With MACE-MPA-0 (machine-learned potential), we obtain for KNaPt4Se3S3 (space group Cm) a formation energy of -0.62 eV per atom.